At the r²SCAN+rVV10 level, the reaction Al-O + H2O → Al-OH + H-O of one molecule with one Al-O bond in vitreous HfAl₂O₅ (at one 1.71 Å bond picked for a low transition state, with the attacked Al bonded to 4 O, and the leaving O to 2 Al and 1 Hf at angles of 123° and 128° to the bond, before the molecule comes) (remark: a learned potential made the glass) shows a Bader atomic charge Q of the attacked aluminum centre of 2.48 e and a Bader charge of the leaving oxygen of -1.59 e.

At the r²SCAN+rVV10 level, the reaction Al-O + CH3OH → Al-OCH3 + H-O of one molecule with one Al-O bond in vitreous Al₂O₃ (at one 1.91 Å bond picked as typical, with the attacked Al bonded to 5 O, and the leaving O to 4 Al at angles of 91°, 92° and 156° to the bond, with the molecule beside it, before it reacts) (remark: a learned potential made the glass; other bonds change too) shows a Bader atomic charge Q of the attacked aluminum centre of 2.52 e, a Bader charge of the leaving oxygen of -1.67 e, a Bader charge of the oxygen from the molecule of -1.29 e and a Bader charge on the transferred H atom of 0.66 e.

According to r²SCAN+rVV10, the reaction Al-O + HF → Al-F + H-O of one molecule with one Al-O bond in vitreous Al₂SiO₅ (at one 1.8 Å bond picked as typical, with the attacked Al bonded to 4 O, and the leaving O to 1 Si and 2 Al at angles of 92° and 138° to the bond, in the product) (remark: a learned potential made the glass) has a Bader atomic charge Q of the attacked aluminum centre of 2.50 e, a Bader charge of the leaving oxygen of -1.54 e, a Bader charge of the fluorine from the molecule of -0.88 e and a Bader charge on the transferred H atom of 0.67 e.

According to r²SCAN+rVV10, the reaction Al-N + NH3 → Al-NH2 + H-N of one molecule with one Al-N bond in vitreous AlN (at one 1.9 Å bond picked as typical, with the attacked Al bonded to 4 N, and the leaving N to 4 Al at angles of 112°, 116° and 121° to the bond, before the molecule comes) (remark: a learned potential made the glass) has a Bader atomic charge Q of the attacked aluminum centre of 2.41 e and a Bader charge of the leaving nitrogen of -2.40 e.